At the ωB97M-V//r²SCAN+rVV10 level, the reaction O-Sb(NMe2)2* + H2S → O-Sb(NMe2)(SH)* + HNMe2 (co-reactant's ligand exchange; following O-H* + Sb(NMe2)3 → O-Sb(NMe2)2* + HNMe2; the grafted Sb is bonded to one O of the surface) on low-cristobalite SiO2(101) with 4.9 single silanol groups per square nanometre (1.63 nm² cell) (remark: not checked against measurements) shows a reactant adsorption energy (negative if bound) of -0.39 eV, an overall reaction energy, from separated reactants to separated products of -0.38 eV, a reaction energy excluding product desorption (separated reactants to adsorbed products) of -0.76 eV and an energy of desorption of the gaseous product of 0.39 eV.